Computed values

GFN1-xTB (tight binding) run on PbSe2 [I4/mcm, #140] finished: volume = 23.3 Å³/atom
r2SCAN run on CaBiN [Pmmn, #59] (remark: doubtful) finished: density of states within about 0.2 eV of the Fermi level = 0.086 states/eV per atom
OFR2 run on NbMo2Pt [Ama2] finished: density of states within about 0.2 eV of the Fermi level = 1.169 states/eV per atom
PBEsol run on ordered K0.5Na0.5CaIBr2 [Amm2, #38] finished: volume = 32.6 Å³/atom
PET-OMat-S (machine-learned potential) run on ordered LiIn0.5Ga0.5SeTe [C2, #5] (remark: without LO-TO splitting) finished: highest zone-center phonon = 317 cm-1
PBEsol run on HfPd2Ag [I4/mmm, #139], on the lattice of HfPd2Cu finished: lowest optical phonon at the zone centre (negative if imaginary) = 134.2 cm⁻¹
PBEsol run on TaVIr6Al4 [I4/mmm, #139], +1.2% uniaxial strain along [001] finished: mean transverse strain = -0.376 %
SevenNet-0 (machine-learned potential) run on WPt5 [P-62m, #189], +1% uniaxial strain along [1-100] finished: volume = 15.7 Å³/atom
HSE06 run on BeS [P42/mnm, #136] (remark: doubtful: it includes the strain energy of another functional's geometry) finished: formation energy = -1.14 eV/atom [measured: BeS (zincblende, F-43m): formation enthalpy = -56 kcal/mol (298.15 K, solution calorimetry)]
r2SCAN run on La2LuAlS6 [R3] finished: hole mass (harmonic mean over directions) = 0.576 m_e
HISS run on SrAgIn [C2/m, #12] finished: volume = 28.4 Å³/atom
GW (G₀W₀@r2SCAN) run on Bi2In2SO5 [P1, #1] finished: computed band gap = 2.32 eV